First-principles data

Crystal	Space group	Case	Functional	Remark	EA [eV]
CdSiSb2	-	thin film exposing the (110) face, around 9 Å in thickness, indices relative to the ordered structure's axes	HISS	-	4.4
Co2P2O7 (dicobalt diphosphate)	P21/c, #14	(010) slab, 9.7 Å slab	HSE06	not the ground state	3.2
HfZrSnSe6	R3	sheet, 2 layers	r2SCAN-L	-	5.6
RhTeBr	P21/m, #11	freestanding sheet, thickness of 4 layers	EV93	-	4.9